Simulation summary

When the Sc-Os-Pt-Sn compound Sc3OsPt2Sn3 (P-62m) is calculated with r2SCAN (remark: the magnetic order is undecided), the largest atomic moment is 0.41 μB, the magnetisation is 0.03 T, the size of the spin polarisation at Fermi level is 11 % and the lead of parallel spins over the best other order is 0.0 meV per magnetic atom.
When the molybdenum nickel phosphide MoNi2P3 (P-3m1) is calculated with r2SCAN, the density is 6.51 g/cm³, the energy above competing phases is 28 meV/atom, the cohesive energy is 4.73 eV/atom and the states at Fermi level is 0.29 per eV per atom.
When the H interstitial (H_i) in praseodymium copper gallium germanide PrCuGaGe2 (I4mm) is calculated with r2SCAN (remark: 4f moments left out), the binding energy of one added H atom is -0.85 eV, the volume that one added H atom takes up is 10.4 Å³ and the change of the cell's net moment with one H atom added is 0.00 μB.
When the potassium zinc oxide K2Zn2O3 (P21/c) is calculated with r2SCAN, the volume is 14.8 Å³/atom.
We ran r2SCAN on InSe (dopant: Cd, doping density: 10^17.6/cm³, growth: 650 °C at anion share 0.85) and found that its log10 of the holes per cm³ is 17.45, its log10 of the solubility per cm³ is 17.98 and its supersaturation is -0.0887 eV.
When the Ta-Ni-Sn compound Ta5Ni6Sn6 (P31m) is calculated with r2SCAN, the energy of formation is -0.13 eV/atom.
We ran GW (G0W0 from r2SCAN) on AcAsO4 (P21/c) (start: r²SCAN) and found that its calculated band gap is 7.04 eV.
When the barium rhodium boride BaRh2B2 (I4/mmm) is calculated with r2SCAN+rVV10, the energy of formation is -0.56 eV/atom.
We ran r2SCAN on LiPt3P (P-62m) and found that its density is 13.32 g/cm³, its energy above competing phases is 36 meV/atom, its cohesive energy is 4.98 eV/atom and its states at Fermi level is 0.31 per eV per atom.
We ran r2SCAN on SmIr3B2 (P6/mmm) (remark: 4f moments left out) and found that its net moment is 0.00 μB/atom.
When orthorhombic perovskite caesium lead chloride is calculated with r2SCAN+rVV10, the energy of formation is -1.83 eV/atom.
When TlInBr4Cl2 (C2) is calculated with HSE06, the calculated least direct gap is 2.84 eV.